Computed values

According to the study of adsorption in HSE06 (starting from r2SCAN's structures), Pd₃Tl₂Se₂(0001) in R3̄m, No. 166 has an OH adsorption energy (HSE06) of 1.06 eV, an oxygen adsorption energy calculated with the HSE06 hybrid functional of 2.37 eV and a ΔE_ads(O) − ΔE_ads(OH) (HSE06) of 1.31 eV.